DFT results

RPBE at r²SCAN's lattice run on α-quartz SiO2 (space group P3221, #154), C at the O position, charge -1, C1 symmetry, atom: the defect's C, with 2 Si as neighbours finished: single-atom (Einstein) wavenumber (stiffest axis, with all other atoms held) = 995 cm-1
vdW-DF2 run on N2H4 adsorbed on bare CoSi2(111), ending in a Si-Co-Si trilayer, coverage 0.91 per nm², intact (remark: not checked against measurements) finished: adsorption energy (negative if bound) = -0.79 eV
HSE06 ΔSCF run on SiO2/Si3N4 interface, Si atom (bonded to 3 N at 1.83 to 1.91 Å; 0.0 Å from the defect's centre; 6.9 Å into the amorphous Si3N4 from the interface) at a Si dangling bond (backed by three N) (charge -1; 6.9 Å into the amorphous Si3N4 from the interface) in a stack (remark: atoms' shifts narrowly missed their lab check; one small model of the interface; the frozen core made Si's shifts 12% too large in test molecules) finished: core-level Si 2p binding-energy shift (relative to the mean line inside the amorphous Si3N4 without the defect) = -2.49 eV
PBE0-D3(BJ)//ωB97X-D3(BJ) run on CF2ICF2I(g) + e⁻ → CF2I⁻(g) + CF2I(g), parent molecule: tetrafluoro-1,2-diiodoethane (remark: not checked against measurements) finished: thermochemical threshold energy at 0 K = 1.14 eV
DFT-r2SCAN run on B31 NiSi, Ga–vacancy pair moving on the Ni sublattice, path: the lowest for long-range travel along one line (remark: a rival form or path lies close; not checked against measurements) finished: migration volume (positive if pressure raises the barrier) = 7.2 Å³, slope of the migration barrier with tensile biaxial strain in the (001) plane = -70 meV/%, slope of the migration barrier with tensile strain under uniaxial stress along [100] = -46 meV/%
DFT-PBEsol run on titanium cluster (n = 6) on a bare TaN(100) substrate in the distorted cubic phase (remark: a soft, vacancy-free slab, unlike the real crystal; the same calculation in r2SCAN+rVV10 missed its lab check; reactions weren't searched for, so a lower one may exist) finished: energy of a form that breaks surface bonds, relative to the lowest intact form = -0.97 eV
DFT-r2SCAN run on a-HfO2/a-Al2O3 interface with a nearby oxygen vacancy, distance to interface 2 = 3.1 Å, in a-Al2O3, Al coordination number 3 (remark: one site in one model; the defect moves or rebonds away from this site; not converged with the cell's size; a lower structure may be missing; the same calculation in HSE06 missed its lab check) finished: transition level above valence band of amorphous HfO2 (+2/0) = 3.18 eV
r²SCAN+rVV10 run on a free-standing (001) film of 6 cation layers cut from monoclinic (P21/c) ZrO2, with 4 H2O taken up on each face per 27 Å² cell (remark: not checked against measurements) finished: change from the bulk in the spacing between cation layers 1 and 2 (counted from the surface, mean of both faces) = 0.7 %, change from the bulk in the spacing between cation layers 2 and 3 (counted from the surface, mean of both faces) = -0.1 %, change from the bulk in the spacing between cation layers 3 and 4 (counted from the surface, mean of both faces) = 0.2 %